First-principles data

1. MgGaAlSeS2Te (space group P1): LAK excess enthalpy over a mechanical mixture of P1 MgGaAlSe3Te and P1 MgGaAlS3Te 2.574 meV atom⁻¹